r2SCAN+D3(BJ)-ATM run on Sc2AgZn in Cmcm finished: formation energy = -0.35 eV per atom
DFT-r2SCAN run on AuAgIn3Sn in Pmm2 finished: computed band gap = 0.00 eV
DFT-HSE06 run on Co2GaGe in Fm-3m, +4.5% biaxial strain in the (001) plane (remark: without LO-TO splitting) finished: highest zone-center phonon = 217 cm⁻¹
HSE06+BSE run on BaSbAsO6 in P312, at 16 GPa finished: refractive index at 589 nm with excitons = 1.922